| formula | space group | method | remark | result |
|---|---|---|---|---|
| LaFeSiH | P4/nmm | r²SCAN | - | magnetic moment 0.00 μB/atom |
| rhombohedral CaNi3Se4 | R-3m, #166 | r²SCAN | the magnetic order is undecided | largest atom-resolved magnetic moment 1.12 μ_B; saturation magnetization 0.00 T; Fermi-level spin polarization magnitude 0.00 % |
| cubic ordered Ba0.5Ca0.5S | Fd-3m, #227 | r²SCAN | - | formation enthalpy -2.39 eV/atom |
| rhombohedral BaGe2Te3 | R-3c, #167 | HSE06 | - | calculated band gap 1.34 eV |